Formula, Case, Functional, Remark, Log10 of the rate constant in s⁻¹ (200 °C), Log10 of the rate constant in s⁻¹ (300 °C), Log10 of the rate constant in s⁻¹ (400 °C)
inward H diffusion at the FM Co(0001) surface, "most weakly bound H of a 14.7 atoms/nm² adlayer (7 per cell), others left on the surface, from its most stable site ≤2.15 Å deep to the most stable one 2.15–4.3 Å deep, no tunneling", r2SCAN+rVV10 + harmonic transition-state theory on rescaled rev-vdW-DF2 geometries and vibrations, not checked against measurements, 5.6, 6.9, 7.8